transition-state theory on rev-vdW-DF2//r2SCAN+rVV10 gives the reaction C5H7N2* + H2O → IMe + OH* at a full inhibitor layer of 1,3-dimethylimidazol-2-ylidene (bound by IMe → C5H7N2* + ½ H2; 3.8 per nm²) on bare Ru(0001) surface (supercell area 1.57 nm², p_gas = 10 Pa) (remark: r2SCAN+rVV10 missed its lab check on layers' densities and losses; may be too slow, as its settled product isn't used; the loss may only thin the layer; with estimated vibrations) a log10(r_net / s⁻¹) per site at 150 °C, competing reactions neglected of -15.0, a log10(r_net / s⁻¹) per site at 250 °C, competing reactions neglected of -10.6, a log10(r_net / s⁻¹) per site at 350 °C, competing reactions neglected of -7.6 and a log10(r_net / s⁻¹) per site at 450 °C, competing reactions neglected of -5.6.
RPBE//r2SCAN+rVV10 gives the reaction Cu(dmap)2 → Cu(dmap)* + dmap* (Cu(dmap)2 = bis(1-dimethylamino-2-propoxo)copper) on bare Cu(111) (1.48 nm² cell) (remark: r2SCAN+rVV10 missed its lab check on barriers; a higher saddle may lie on the way; a lower, reacted state exists) an activation barrier from the adsorbed state of 0.64 eV.
transition-state theory on ωB97M-V//r2SCAN+rVV10 gives the reaction GaCl3 → GaCl2* + Cl* at a full inhibitor layer of (dimethylamino)trimethylsilane (bound by SiMe3(NMe2) + H* → SiC3H9* + C2H7N; 2.5 per nm²) on a-HfO2 with an OH site density of 6.7 sites/nm² (supercell area 1.19 nm², p_gas = 10 Pa) (remark: not checked against measurements; one patch of a glass that a learned potential made; with estimated vibrations) a common logarithm of the forward reaction rate coefficient (per second, from the adsorbed state) at 250 °C of 1.0.
optB88-vdW//r2SCAN+rVV10 predicts that the reaction Mo(CO)6 → Mo(CO)5* + CO* at a full inhibitor layer of N,N-dimethylaniline (bound by PhNMe2 → C8H10N* + ½ H2; 2.0 per nm²) on bare Mo(110) (1.54 nm² cell) (remark: not checked against measurements; other bonds change too) has a reaction energy from the separated reactants to the adsorbed products of -1.97 eV.
r2SCAN+rVV10 gives the reaction O-[C3H9Si]* + MoCl5 → O-MoCl4* + [C3H9Si]Cl at a full inhibitor layer of (dimethylamino)trimethylsilane (bound by SiMe3(NMe2) + H* → SiC3H9* + C2H7N; 2.5 per nm²) on α-cristobalite SiO2(101) with 4.9 single silanols per nm² (1.63 nm² cell) a d(Si–Cl) of the reacting pair at the TS of 2.75 angstrom, a d(Mo–O) of the reacting pair at the TS of 2.07 angstrom, a d(Si–O) of the reacting pair at the TS of 2.33 angstrom and a d(Mo–Cl) of the reacting pair at the TS of 2.36 angstrom.
HSE06-D3(BJ)//r2SCAN+rVV10 predicts that the reaction C2H2N3* + H2O → triazole + OH* at a full inhibitor layer of 1,2,4-triazole (bound by triazole + NH2* → C2H2N3* + NH3; 3.4 per nm²) on amorphous Si3N4 with 4.3×10¹⁴ cm⁻² NH2 and 4.3×10¹⁴ cm⁻² NH (1.16 nm² supercell) (remark: r2SCAN+rVV10 missed its lab check on layers' densities and losses; its edge-sharing tetrahedra may be unusually reactive; one patch of a glass that a learned potential made; the slab has a lower form) has a reaction energy from the separated reactants to the adsorbed products of -1.23 eV, a reaction energy including product desorption, relative to the separated reactants of -0.15 eV and an energy cost of desorbing the volatile by-product of 1.08 eV.
HSE06-D3(BJ)//r2SCAN+rVV10 predicts that the reaction aniline → NHPh* + H* (by N-H scission) on germanium (100) surface, 2×1 dimer reconstruction, with one hydrogen atom on each dimer atom (1.28 nm² supercell) (remark: r2SCAN+rVV10 missed its lab check on barriers) has an activation barrier from the adsorbed state of 1.12 eV and an apparent barrier (transition state vs. separated reactants) of 0.62 eV.
transition-state theory on rev-vdW-DF2//r2SCAN+rVV10 predicts that the reaction Mo(PhEt)2 → Mo(PhEt)* + PhEt (Mo(PhEt)2 = bis(ethylbenzene)molybdenum) on silicon (100) surface, 2×1 dimer reconstruction, with one chlorine atom on each dimer atom (supercell area 1.18 nm², p_gas = 10 Pa) (remark: this method missed its lab check on sticking probabilities; a lower path may exist; an electron probably moves on adsorption; from a constrained structure, not a true saddle; its electronic state is in doubt; with estimated vibrations) has an Arrhenius activation energy Ea with the adsorbed state as initial state, T = 250 °C of 2.25 eV and a common logarithm of the forward reaction rate coefficient (per second, from the adsorbed state) at 250 °C of -10.6.
r2SCAN+rVV10 predicts that tetrakis(ethylmethylamido)hafnium adsorbed on TiN(111) slab with F adatoms filling all the positions that would continue the N sublattice (0.93 nm² supercell) (remark: crowded by its periodic images) has a Δμz of the cell on adsorption, with z along the outward normal and positive meaning positive end outward of 0.04 e Å, a ΔΦ_ads of -0.08 eV, a ZPE correction to the adsorption energy of 0.02 eV and a ΔS_ads (harmonic, 250 °C, 1 bar) of -221 J/(mol K).
HSE06-D3(BJ)//r2SCAN+rVV10 predicts that the reaction O-H* + HfCp(NMe2)3 → O-Hf(C5H5)(NMe2)2* + HNMe2 (HfCp(NMe2)3 = (cyclopentadienyl)tris(dimethylamido)hafnium) on wurtzite-type CoO(0001) surface with a bridging OH coverage of 5.7 nm⁻² (model of the native oxide of Co) (1.40 nm² supercell) (remark: not checked against measurements) has a reaction energy from the separated reactants to the adsorbed products of -3.02 eV, a reaction energy including product desorption, relative to the separated reactants of -2.48 eV and an energy cost of desorbing the volatile by-product of 0.54 eV.
ωB97M-V//r2SCAN+rVV10 gives the reaction Ru(dmbd)(CO)3 → Ru(dmbd)(CO)2* + CO (Ru(dmbd)(CO)3 = tricarbonyl(2,3-dimethylbutadiene)ruthenium) on bare amorphous Al2O3 (1.11 nm² cell) (remark: not checked against measurements; one patch of a glass that a learned potential made) a reaction energy from the separated reactants to the adsorbed products of -0.23 eV, a reaction energy including product desorption, relative to the separated reactants of -0.03 eV and an energy cost of desorbing the volatile by-product of 0.21 eV.
transition-state theory on optB88-vdW//r2SCAN+rVV10 predicts that H2O adsorbed on a full inhibitor layer of isopropanol (bound by iPrOH → C3H7O* + ½ H2; 4.0 per nm²) on bare W(110) surface (supercell area 1.48 nm², p_gas = 10 Pa) (remark: r2SCAN+rVV10 missed its lab check on layers' densities and losses; includes a rearrangement of the surface) has a log10 of the equilibrium fractional coverage of the molecular (non-dissociated) precursor state at 250 °C, ignoring its reactions of -8.0.
rev-vdW-DF2//r2SCAN+rVV10 gives the reaction Hf(NEtMe)4 → C12H31HfN4* + H* (by C-H scission; Hf(NEtMe)4 = tetrakis(ethylmethylamido)hafnium) on bare Co(0001) surface (1.47 nm² supercell) (remark: not checked against measurements) an adsorbed-product state energy with respect to the isolated reactants (with annealing of the surface) of -2.29 eV.
r2SCAN+rVV10 predicts that MoO2Cl2 adsorbed on hydroxylated rutile SnO2(110), with 4.7 terminal OH and 4.7 bridging OH per nm² (1.29 nm² supercell) (remark: sensitive to the slab's thickness) has a nearest-neighbour distance from the molecule's Mo to surface O of 2.19 angstrom, a nearest-neighbour distance from the molecule's O to surface H of 1.54 angstrom, a nearest-neighbour distance from the molecule's Cl to surface H of 2.38 angstrom, a percentage elongation of the most stretched Mo-Cl bond of the adsorbate of 6 % and a net Bader charge of the adsorbed molecule of -0.12 e.
rev-vdW-DF2//r2SCAN+rVV10 predicts that the reaction Hf(NEtMe)4 → Hf(NEtMe)3* + NEtMe* (Hf(NEtMe)4 = tetrakis(ethylmethylamido)hafnium) on clean NiAl(110) (0.92 nm² supercell) (remark: not checked against measurements) has a reaction energy from the separated reactants to the adsorbed products of -1.57 eV.
ωB97M-V//r2SCAN+rVV10 predicts that the reaction O-H* + HfCl4 → O-HfCl3* + HCl at a full inhibitor layer of (dimethylamino)trimethylsilane (bound by SiMe3(NMe2) + H* → SiC3H9* + C2H7N; 2.8 per nm²), less one molecule per cell, on wurtzite ZnO(0001) surface hydroxylated with 5.6 OH/nm² at bridging sites (1.44 nm² supercell) (remark: not checked against measurements; the polar slab has an unscreened field) has a reaction energy including product desorption, relative to the separated reactants of -2.22 eV.
transition-state theory on HSE06-D3(BJ)//r2SCAN+rVV10 gives H2 adsorbed on Cu2O(100) with 5.6 μ-OH/nm² (a copper native-oxide model) bearing the O-MoF5* product of O-H* + MoF6 → O-MoF5* + HF (1.43 nm² supercell) (remark: not checked against measurements; its electronic state is in doubt; the precursor's own reaction is doubtful) a log10 of the rate coefficient for molecular desorption in s⁻¹ at 150 °C of 12.6, a log10 of the rate coefficient for molecular desorption in s⁻¹ at 250 °C of 12.6, a log10 of the rate coefficient for molecular desorption in s⁻¹ at 350 °C of 12.6 and a log10 of the rate coefficient for molecular desorption in s⁻¹ at 450 °C of 12.5.
optB88-vdW//r2SCAN+rVV10 gives the reaction Ru(tmm)(CO)3 → Ru(tmm)(CO)2* + CO (Ru(tmm)(CO)3 = tricarbonyl(trimethylenemethane)ruthenium) at a full inhibitor layer of aniline (bound by aniline + OH* → C6H6N* + H2O; 3.3 per nm²), less one molecule per cell, on hexagonal-phase La2O3(0001) hydroxylated to 10.0 OH groups/nm² (1.20 nm² supercell) (remark: not checked against measurements; the slab has a lower form; the surface has many forms, and lower ones may exist) an apparent barrier (transition state vs. separated reactants) of 0.89 eV, an activation barrier from the adsorbed state of 1.86 eV, a ΔE‡ shift of the TS level by the inhibitor (inhibited − uninhibited, best site on each) of 0.24 eV, a reaction energy from the separated reactants to the adsorbed products of 0.80 eV and a reaction energy including product desorption, relative to the separated reactants of 0.91 eV.
rev-vdW-DF2//r2SCAN+rVV10 gives the reaction MoO2Cl2 → MoOCl2(H)* + O* (in which the surface's Si-Ge bond parts, with what it took from the surface in brackets, with further changes of bonds) on Si0.5Ge0.5(100) with OH on each dimer's Si and H on its Ge, on alternate sides of the row (1.22 nm² supercell) (remark: r2SCAN+rVV10 missed its lab check on barriers; a lower, reacted state exists; one random arrangement of the alloy) an activation barrier from the adsorbed state of 0.78 eV.
optB88-vdW//r2SCAN+rVV10 predicts that the reaction O-H* + HfCl4 → O-HfCl3* + HCl at a full inhibitor layer of butanethiol (bound by BuSH + OH* → C4H9S* + H2O; 3.8 per nm²), less one molecule per cell, on amorphous RuO2 film on Ru(0001) bearing 3.8 OH/nm² (model of the native oxide on Ru) (1.57 nm² supercell) (remark: not checked against measurements; its electronic state is in doubt; one patch of a glass that a learned potential made; the reference layer relaxed to a lower form) has an apparent barrier (transition state vs. separated reactants) of -0.60 eV, an activation barrier from the adsorbed state of 0.98 eV, a ΔE‡ shift of the TS level by the inhibitor (inhibited − uninhibited, best site on each) of 0.30 eV, a reaction energy from the separated reactants to the adsorbed products of -0.85 eV and a reaction energy including product desorption, relative to the separated reactants of -0.66 eV.
HSE06-D3(BJ)//r2SCAN+rVV10 predicts that the reaction [C4H10O3P]* + Ru(tmm)(CO)3 → [C4H10O3P]Ru(tmm)(CO)2* + CO (Ru(tmm)(CO)3 = tricarbonyl(trimethylenemethane)ruthenium) at a full inhibitor layer of butylphosphonic acid (bound by BuPO3H2 + OH* → PC4H10O3* + H2O; 3.4 per nm²) on amorphous MoO3 with 4.1 OH/nm² (model of the native oxide on Mo) (1.46 nm² supercell) (remark: not checked against measurements; one patch of a glass that a learned potential made) has a reaction energy from the separated reactants to the adsorbed products of 0.95 eV and a reaction energy including product desorption, relative to the separated reactants of 1.11 eV.
transition-state theory on optB88-vdW//r2SCAN+rVV10 predicts that the reaction Hf(NMe2)4 → C8H23HfN4* + H* (by C-H scission; Hf(NMe2)4 = tetrakis(dimethylamido)hafnium) on bare C54-phase TiSi2(001) (supercell area 1.57 nm², p_gas = 10 Pa) (remark: r2SCAN+rVV10 missed its lab check on sticking probabilities; the slab has a lower form) has an Arrhenius activation energy Ea with the adsorbed state as initial state, T = 250 °C of 0.87 eV, a common logarithm of the forward reaction rate coefficient (per second, from the adsorbed state) at 250 °C of 4.3 and a base-10 logarithm of the reverse rate coefficient in s⁻¹ at 250 °C of 11.7.